O vacancy in the vicinity of the a-SiO$_{2}$/a-Al$_{2}$O$_{3}$ interface, d = 3.2 Å from interface 2 into a-Al$_{2}$O$_{3}$, local coordination 3 × Al | DFT-HSE06 (remark: one site in one model; this method missed its lab check) | isotropic Al-27 hyperfine coupling constant of the atom with the largest spin density, charge state -1 443.5 MHz